| formula | symmetry | system | method | remark | result |
|---|---|---|---|---|---|
| Co1 Fe3 Sn8 | P422 | - | r2SCAN | not the ground state | density of states within about 0.4 eV of the Fermi level 0.496 states/eV per atom; spin polarisation near the Fermi level -16.33 %; highest zone-centre vibration of the computed cell 193.4 cm⁻¹; largest spin moment on one atom 2.564 μB; energy of mixing from FeSn2 and CoSn2 in the I4/mcm structure 3.909 meV/atom |
| In4 Ni3 Pd1 | Im-3m | - | PBEsol | - | density of states within about 0.4 eV of the Fermi level 0.462 states/eV per atom; highest zone-centre vibration of the computed cell 210.4 cm⁻¹; energy of mixing from PdIn and NiIn in the Pm-3m structure 22.68 meV/atom |
| C3 Hf2 Nb1 | C2/m | - | BEEF-vdW | - | density of states within about 0.4 eV of the Fermi level 0.256 states/eV per atom |
| CrRu2In | R-3m | - | optB88-vdW | not the ground state | density of states within about 0.4 eV of the Fermi level 1.057 states/eV per atom; largest spin moment on one atom 1.636 μB |
| Ta4CuAgAl6 | C2/m | - | r2SCAN+rVV10 | - | density of states within about 0.4 eV of the Fermi level 0.384 states/eV per atom |
| ordered MoS0.5Se1.25Te0.25 | P3m1 | on the lattice of Ti4S2Se5Te | r2SCAN | - | density of states within about 0.4 eV of the Fermi level 0.639 states/eV per atom |
| Hf1 Pd2 | Fmmm | - | r2SCAN+SOC | - | density of states within about 0.4 eV of the Fermi level 0.515 states/eV per atom |
| Ba4Ir2Pt2C3N | Fmmm | - | optB86b-vdW | - | density of states within about 0.4 eV of the Fermi level 0.412 states/eV per atom |
| Ba1 Be1 Si1 | Pnma | - | MS-PBEl | - | density of states within about 0.4 eV of the Fermi level 0.246 states/eV per atom |
| C2 Hf1 Lu1 Sc1 | Imm2 | - | HSE06 | - | density of states within about 0.4 eV of the Fermi level 0.226 states/eV per atom; highest zone-centre vibration of the computed cell 636.6 cm⁻¹; energy of mixing from Sc2HfC2 and Lu2HfC2 in the Immm structure 15.71 meV/atom |
| Co1 Rh5 | P4/mmm | - | optB86b-vdW | - | density of states within about 0.4 eV of the Fermi level 1.407 states/eV per atom; largest spin moment on one atom 1.444 μB |
| ordered Ba2Sb0.75As0.25 | Amm2 | - | GAM | - | density of states within about 0.4 eV of the Fermi level 0.620 states/eV per atom |
| ordered Hf0.8Zr0.2S1.8Te0.2 | P3m1 | +3% uniaxial strain along [11-20], other dimensions held | optB88-vdW | - | density of states within about 0.4 eV of the Fermi level 0.226 states/eV per atom; energy relative to the unstrained cell 8.175 meV/atom; uniaxial stress, positive in tension 3.796 GPa |
| RbK3N4F2 | Cm | - | PBEsol | - | density of states within about 0.4 eV of the Fermi level 0.385 states/eV per atom; highest zone-centre vibration of the computed cell 1903 cm⁻¹; energy of mixing from K2N2F and Rb2N2F in the C2/m structure 3.055 meV/atom |
| CuAsSe | Pnma | - | BEEF-vdW | - | density of states within about 0.4 eV of the Fermi level 0.152 states/eV per atom |
| Ti2Cd | C2/m | - | HSE06 | doubtful: the average over energy may be far from the value at the Fermi level itself, and can even change the other way | density of states within about 0.4 eV of the Fermi level 0.396 states/eV per atom |
| Ag1 Ti1 | P-3m1 | 4 + 4 superlattice | PBEsol | - | density of states within about 0.4 eV of the Fermi level 0.858 states/eV per atom |
| ordered Hf0.5Ti1.5NbN3 | P312 | on the lattice of HfNb2Mo3N6 | PBEsol+SOC | - | density of states within about 0.4 eV of the Fermi level 0.507 states/eV per atom |
| Ba1 Cu1 O2 Se1 Sr1 | I4/mmm | +0.5% biaxial strain in the (001) plane | HSE06 | - | density of states within about 0.4 eV of the Fermi level 0.233 states/eV per atom; energy relative to the unstrained cell 0.616 meV/atom; mean in-plane stress, positive in tension 1.015 GPa |
| B1 C1 Ca4 Co4 Si2 | C2/m | - | PBEsol | - | density of states within about 0.4 eV of the Fermi level 0.483 states/eV per atom; shear modulus (Hill average) 37.47 GPa; Young's modulus (Hill average) 99.25 GPa; highest zone-centre vibration of the computed cell 945.7 cm⁻¹; energy of mixing from Ca2Co2CSi and Ca2Co2BSi in the Immm structure 0.956 meV/atom; Poisson's ratio (Hill average) 0.324 |
| Cu2 Ti1 | Cmcm | - | HSE06 | - | density of states within about 0.4 eV of the Fermi level 0.312 states/eV per atom |
| Ge1 Rh2 Ti1 | I4/mmm | - | OFR2 | - | density of states within about 0.4 eV of the Fermi level 0.464 states/eV per atom |
| C6 Hf4 Mo1 Nb1 | C2/m | - | HSE06 | - | density of states within about 0.4 eV of the Fermi level 0.202 states/eV per atom |
| B4 Hf1 Sc1 | P6/mmm | 1 + 1 superlattice | r2SCAN+rVV10 | - | density of states within about 0.4 eV of the Fermi level 0.204 states/eV per atom |